Simulation summary

## A15 Nb₃Al [Pm3̄n]
HISS results
electronic density of states near the Fermi level (within about 0.4 eV): 1.004 states/eV per atom

## tetragonal TiTaNb₂Co₈ [P4̄m2]
DFT-LDA results
electronic density of states near the Fermi level (within about 0.4 eV): 1.466 states/eV per atom